According to GGA-PBEsol, trigonal BaVRuO6 (11-20) [P312] (7.7 Å thick film) (remark: not the ground state) has an ionization potential of 5.09 eV.